DFT results

Q: What does r2SCAN+rVV10 with HSE06 band edges give for the LaGa₂ (101̄1) (P6/mmm)/C (110) (Fd3̄m) interface, coincidence cell 2 (remark: this method failed a lab check: a barrier's change between two metals on one substrate)?
A: The electron injection barrier is 4.10 eV and the hole injection barrier is 1.21 eV.

Task: estimate the r2SCAN+rVV10 with HSE06 band edges result for the Ru₄Si₃ (001) (Pnma)/SrO (100) (Fm3̄m) interface (remark: this method failed a lab check: a barrier's change between two metals on one substrate).
Answer: electron injection barrier 2.01 eV and hole injection barrier 2.76 eV

Q: What does r2SCAN+rVV10 with HSE06 band edges give for the PrMg₂ (100) (Fd3̄m)/SrS (100) (Fm3̄m) interface (remark: this method failed a lab check: a barrier's change between two metals on one substrate; 4f levels left out)?
A: The electron injection barrier is 0.299 eV and the hole injection barrier is 3.12 eV.

Task: estimate the r2SCAN+rVV10 with HSE06 band edges result for Fm-3m Au(111) on P63/mmc MoSe2(0001) (remark: this method failed a lab check: a barrier's change between two metals on one substrate).
Answer: electron injection barrier 0.605 eV and hole injection barrier 0.796 eV

Q: What does r2SCAN+rVV10 with HSE06 band edges give for Fm-3m Co(100) on Pmc21 AlGaN2(010) [wurtzite (10-10)] (remark: this method failed a lab check: a barrier's change between two metals on one substrate)?
A: The electron injection barrier is 2.07 eV and the hole injection barrier is 2.32 eV.

Task: estimate the r2SCAN with hybrid band edges result for a film of amorphous La₀.₆P₀.₄O₁.₉ on 4H-SiC (remark: a learned potential made the glass; this method failed a lab check: barrier for electrons).
Answer: conduction band discontinuity (La₀.₆P₀.₄O₁.₉ relative to 4H-SiC) 2.27 eV

Task: estimate the r2SCAN+rVV10 with HSE06 band edges result for the V (110) (Im3̄m)/ZnSe (100) (F4̄3m) interface (remark: this method failed a lab check: a barrier's change between two metals on one substrate).
Answer: electron injection barrier 0.122 eV and hole injection barrier 2.22 eV

Task: estimate the r2SCAN+rVV10 with HSE06 band edges result for the MoO₂ (101̄) (P2₁/c)/MgTe (101̄0) (P6₃mc) interface (remark: this method failed a lab check: a barrier's change between two metals on one substrate).
Answer: electron injection barrier 2.41 eV and hole injection barrier 0.700 eV

Q: What does r2SCAN+rVV10 with HSE06 band edges give for a Rh (001)/scheelite-type HfGeO₄ (001) stack?
A: The electron injection barrier is 2.29 eV.

Task: estimate the r2SCAN+rVV10 with HSE06 band edges result for Cmcm Zr3AlN(001) on P21/c ZrO2(110) (remark: this method failed a lab check: a barrier's change between two metals on one substrate).
Answer: electron injection barrier 0.720 eV and hole injection barrier 4.48 eV

Q: What does r2SCAN+rVV10 with HSE06 band edges give for the PrCd (100) (Pm3̄m)/LiF (100) (Fm3̄m) interface (remark: this method failed a lab check: a barrier's change between two metals on one substrate; 4f levels left out)?
A: The electron injection barrier is 3.56 eV and the hole injection barrier is 8.29 eV.

Task: estimate the r2SCAN with HSE06 band edges result for a Tb/InAs (110) Schottky contact (remark: this method failed a lab check: a barrier's change between two contacts on one III–V crystal; this method failed a lab check: a barrier's change between two nitrides or other such compounds on Si or Ge; 4f levels left out).
Answer: electron injection barrier -0.578 eV and hole injection barrier 0.827 eV

Q: What does r2SCAN+rVV10 with HSE06 band edges give for the Ga (111) (Cmce)/BeS (110) (F4̄3m) interface (remark: this method failed a lab check: a barrier's change between two metals on one substrate)?
A: The electron injection barrier is 1.44 eV and the hole injection barrier is 2.64 eV.

Q: What does r2SCAN+rVV10 with HSE06 band edges give for the TiN (100) (Fm3̄m)/B₆O (101̄1) (R3̄m) interface (remark: this method failed a lab check: a barrier's change between two metals on one substrate)?
A: The electron injection barrier is 1.61 eV and the hole injection barrier is 1.19 eV.

Task: estimate the r2SCAN+rVV10 with HSE06 band edges result for the Ti (0001) (P6₃/mmc)/Ag₂SO₄ (001) (Fddd) interface (remark: this method failed a lab check: a barrier's change between two metals on one substrate).
Answer: electron injection barrier 0.571 eV and hole injection barrier 2.59 eV

Task: estimate the r2SCAN+rVV10 with HSE06 band edges result for the Fe (100) (Im3̄m)/Si₃N₄ (101̄0) (P6₃/m) interface (remark: this method failed a lab check: a barrier's change between two metals on one substrate).
Answer: electron injection barrier 3.65 eV and hole injection barrier 2.14 eV

Q: What does r2SCAN+rVV10 with HSE06 band edges give for P63/mmc La(0001) on F-43m BAs(110) (remark: this method failed a lab check: a barrier's change between two metals on one substrate)?
A: The electron injection barrier is 1.38 eV and the hole injection barrier is 0.372 eV.

Q: What does r2SCAN+rVV10 with HSE06 band edges give for the VB₂ (101̄2) (P6/mmm)/GaSb (110) (F4̄3m) interface (remark: this method failed a lab check: a barrier's change between two metals on one substrate)?
A: The electron injection barrier is 0.453 eV and the hole injection barrier is 0.161 eV.

Task: estimate the r2SCAN+rVV10 with HSE06 band edges result for a Ce (001)/Sr-terminated orthorhombic perovskite-type SrZrO₃ (101) stack.
Answer: electron injection barrier 0.693 eV

Task: estimate the r2SCAN+rVV10 with HSE06 band edges result for R-3m Bi(01-12) on P42/mnm ZnSb2O6(100) (remark: this method failed a lab check: a barrier's change between two metals on one substrate).
Answer: electron injection barrier -0.122 eV and hole injection barrier 2.93 eV

Task: estimate the r2SCAN+rVV10 with HSE06 band edges result for the RuAl (110) (Pm3̄m)/ZnS (110) (F4̄3m) interface (remark: this method failed a lab check: a barrier's change between two metals on one substrate).
Answer: electron injection barrier 1.04 eV and hole injection barrier 2.36 eV

Q: What does r2SCAN+rVV10 with HSE06 band edges give for the Co₂MnSi (111) (Fm3̄m)/C (110) (Fd3̄m) interface, coincidence cell 3 (remark: this method failed a lab check: a barrier's change between two metals on one substrate)?
A: The electron injection barrier is 4.27 eV and the hole injection barrier is 1.04 eV.

Q: What does r2SCAN+rVV10 with HSE06 band edges give for Pm-3m SrTl(100) on Fm-3m SrO(100) (remark: this method failed a lab check: a barrier's change between two metals on one substrate)?
A: The electron injection barrier is 2.04 eV and the hole injection barrier is 2.73 eV.

Q: What does r2SCAN+rVV10 with HSE06 band edges give for the MoSi₂ (001) (I4/mmm)/K₂Te (110) (Fm3̄m) interface (remark: this method failed a lab check: a barrier's change between two metals on one substrate)?
A: The electron injection barrier is 0.909 eV and the hole injection barrier is 1.87 eV.

Q: What does r2SCAN+rVV10 with HSE06 band edges give for an Ir (001)/zircon-type ZrSiO₄ (100) stack?
A: The electron injection barrier is 2.47 eV.

Q: What does r2SCAN+rVV10 with HSE06 band edges give for P63/mmc Ta2AlC(0001) on P63mc AlN(0001)B, fit 2 (remark: this method failed a lab check: a barrier's change between two metals on one substrate)?
A: The electron injection barrier is 2.86 eV and the hole injection barrier is 2.79 eV.

Task: estimate the r2SCAN+rVV10 with HSE06 band edges result for the single-layer SnSe/ZrN (100) interface (remark: the sheet didn't stay whole; this method failed a lab check: a barrier's change between two contacts, against spectra).
Answer: electron injection barrier 0.234 eV and hole injection barrier 1.31 eV

Q: What does r2SCAN+rVV10 with HSE06 band edges give for the Sn (101) (I4₁/amd)/BeS (110) (F4̄3m) interface (remark: this method failed a lab check: a barrier's change between two metals on one substrate)?
A: The electron injection barrier is 1.67 eV and the hole injection barrier is 2.41 eV.

Task: estimate the r2SCAN+rVV10 with HSE06 band edges result for Pm-3m PrB6(111) on P-3m1 Pd3P2S8(0001) (remark: this method failed a lab check: a barrier's change between two metals on one substrate; 4f levels left out).
Answer: electron injection barrier 0.378 eV and hole injection barrier 2.15 eV

Task: estimate the r2SCAN with HSE06 band edges result for a NiGa/InAs (110) Schottky contact (remark: this method failed a lab check: a barrier's change between two contacts on one III–V crystal; this method failed a lab check: a barrier's change between two nitrides or other such compounds on Si or Ge).
Answer: electron injection barrier -0.445 eV and hole injection barrier 0.695 eV

Q: What does r2SCAN+rVV10 with HSE06 band edges give for the Ni₃Se₂ (101̄1) (R32)/MoO₃ (100) (Pnma) interface (remark: this method failed a lab check: a barrier's change between two metals on one substrate)?
A: The electron injection barrier is 0.263 eV and the hole injection barrier is 2.94 eV.

Q: What does r2SCAN+rVV10 with HSE06 band edges give for the TiGe₂ (010) (Fddd)/BN (111)B (F4̄3m) interface (remark: this method failed a lab check: a barrier's change between two metals on one substrate)?
A: The electron injection barrier is 3.95 eV and the hole injection barrier is 1.84 eV.